1. Rb₃Ca₂Mo₂O₈(AsO₄) (space group C2/c, no. 15): DFT (r2SCAN) G 24 GPa, Young's modulus of elasticity 62 GPa